1. HfO2:(Lu,Ta) in the polar Pca2₁ phase, on 12.5% and 12.5% of cation sites respectively, σ = 0, Hf24Lu4Ta4O64 SQS (one configuration), lowest path found for P reversal of 32 f.u., no constraint on the path: r2SCAN (remark: not checked against measurements) ferroelectric switching barrier 55.0 meV per formula unit